Within r2SCAN+rVV10, the band of the bend of SiH bonded to Ge and two Si (mixed with the motion of the slab's own bonds; the lower in wavenumber of 2 such; one mode per cell) at the reacting site after the step SiH2* → SiH* + H* (bridging neighbouring atoms of two dimers in one row (Si and Ge)) on 2×1 Si(001) surface (clean except at the reaction site) (2.4 nm² surface cell) (remark: the product may have lower forms) is found to have a share of the named motion in the band of 54 %.